Within PBEsol ΔSCF on r²SCAN+rVV10 geometries, an O atom (bonded to C and Hf, and to Si of the surface; O-C 1.44 Å, O-Hf 2.14 Å, O-surface Si 1.75 Å) of intact adsorbed Hf(OMe)4 on amorphous SiO2 after drying, with 1.4 free OH/nm² and exposed, strained Si centers (adsorbate coverage of 0.69 per nm²) (remark: its lab check passed, but had no case like this; one small patch, and a learned potential made the glass; the surface is metastable, as it has a lower form; at best metastable, as a reacted form is lower) is found to have an O 1s core-electron binding energy (CEBE) from the adsorbate-free substrate's vacuum level on a scale anchored to one measured line of 539.44 eV and an O 1s CLS relative to the substrate component of 1.26 eV.